Within optB86b-vdW, rock-salt HfC in Fm-3m is found to have a V/N of 12.4 Å^3/atom.